Computed values

crystal; case; theory; remark; result
SiMe3F adsorbed on bare CoSi2(111), ending in a Si-Co-Si trilayer; coverage 0.91 per nm², intact; r2SCAN+rVV10; -; "Q_Bader(adsorbate), net -0.05 e; ΔΦ_ads -0.47 eV"
CCCCC adsorbed on Al-terminated γ-TiAl(110); -; rev-vdW-DF2; -; "adsorbate net charge from Bader charge analysis -5.89 e; work-function difference between the surface with and without the adsorbate, one adsorbate per 1.37 nm² -0.02 eV; highest harmonic wavenumber of the adsorbate 1204 cm^-1"
Al(NMe2)3 adsorbed on hydroxylated α-Al2O3(0001), with 15.3 bridging OH per nm²; intact molecule, surface coverage 0.73 nm^-2; r2SCAN+rVV10; -; "Q_Bader(adsorbate), net 0.13 e; adsorption-induced vacuum level shift 0.65 eV"
CF3 adsorbed on Si(100)-(2×1), with one OH and one H on each dimer, and every OH on the same side of the row; coverage 0.85 per nm², intact; r2SCAN+rVV10; "at best metastable, as a reacted form is lower in r2SCAN+rVV10; a bond of the surface opens; some Bader basins are ill defined"; Q_Bader(adsorbate), net -0.81 e
Si(CH3)2 adsorbed on Co(0001); -; rev-vdW-DF2; -; "adsorbate net charge from Bader charge analysis 0.30 e; work-function difference between the surface with and without the adsorbate, one adsorbate per 0.85 nm² -0.61 eV; highest harmonic wavenumber of the adsorbate 2992 cm^-1"
MoH2 adsorbed on Mo(321); -; rev-vdW-DF2; -; "adsorbate net charge from Bader charge analysis -0.74 e; work-function difference between the surface with and without the adsorbate, one adsorbate per 1.11 nm² -0.02 eV; highest harmonic wavenumber of the adsorbate 1106 cm^-1"
HCO/NiAl(110) with mixed Al/Ni termination; -; rev-vdW-DF2; -; "adsorbate net charge from Bader charge analysis -0.70 e; work-function difference between the surface with and without the adsorbate, one adsorbate per 0.94 nm² -0.13 eV; highest harmonic wavenumber of the adsorbate 2869 cm^-1"
CH3 adsorbed on the O-precovered Al-terminated θ-CuAl2(001) surface (10.9 O atoms/nm²); cell cross-section 1.46 nm^2; rev-vdW-DF2; "the surface itself rearranges; an adsorbed state may be short-lived; the layer has a lower arrangement that the search missed; may include a further rebuilding of the surface"; "adsorbate net charge from Bader charge analysis -0.72 e; work-function difference between the surface with and without the adsorbate -0.06 eV; highest harmonic wavenumber of the adsorbate 3004 cm^-1"
AlEt3 adsorbed on bare α-quartz SiO2(0001), closed by siloxane bridges; intact molecule, surface coverage 0.70 nm^-2; r2SCAN+rVV10; -; "Q_Bader(adsorbate), net 0.03 e; adsorption-induced vacuum level shift 0.21 eV"
Ru(cod) adsorbed on Ru(0001); cod: 1,5-cyclooctadiene; rev-vdW-DF2; -; "adsorbate net charge from Bader charge analysis 0.09 e; work-function difference between the surface with and without the adsorbate, one adsorbate per 1.02 nm² -1.12 eV; highest harmonic wavenumber of the adsorbate 3012 cm^-1"
SiMe3(NHSiMe3) adsorbed on bare amorphous InGaZnO4; coverage 0.86 per nm², intact; r2SCAN+rVV10; "one small patch, and a learned potential made the glass; a bond of the surface opens"; "Q_Bader(adsorbate), net 0.19 e; adsorption-induced vacuum level shift -1.11 eV"
Mo(NH3)Br4* on the Mo/N-terminated β-Mo2N(001) surface; -; rev-vdW-DF2; -; "adsorbate net charge from Bader charge analysis -1.02 e; work-function difference between the surface with and without the adsorbate, one adsorbate per 1.08 nm² -0.78 eV; highest harmonic wavenumber of the adsorbate 3453 cm^-1"